According to rev-vdW-DF2, *RuH$_{2}$(PF$_{3}$)$_{2}$ → *RuH(PF$_{3}$)$_{2}$ + *H on RuAl(100) (Al-terminated) has a r(Ru···H) of the scissile bond in the transition structure of 2.15 Å, a ν‡ (magnitude of the imaginary frequency, fixed slab) of 738 cm⁻¹, a Bader charge on the adsorbate in the transition state (net) of -2.25 e and a ZPE correction to the forward barrier of -0.12 eV.